First-principles data

| Crystal | Method | Remark | Result |
|---|---|---|---|
| Pr2O2Se(0001) [P-3m1]/Pr2O3(0001) [P-3m1] heterojunction | r²SCAN+rVV10 with HSE06 band edges | 4f levels left out | VBO (Pr2O2Se − Pr2O3) 1.73 eV; CBO (Pr2O2Se − Pr2O3) -0.467 eV |
| SrF2(111) [Fm-3m]/RbDyO2(0001) [R-3m] heterojunction | r²SCAN+rVV10 with HSE06 band edges | 4f levels left out | VBO (SrF2 − RbDyO2) -7.11 eV; CBO (SrF2 − RbDyO2) -3.08 eV |